crystal & space group & case & method & directionally averaged tensile surface stress [N/m] \\
\hline
rhombohedral Y$_{2}$NS(0001) slab & R$\bar{3}$m & terminated by a half layer of S over Y & r2SCAN & 0.5 \\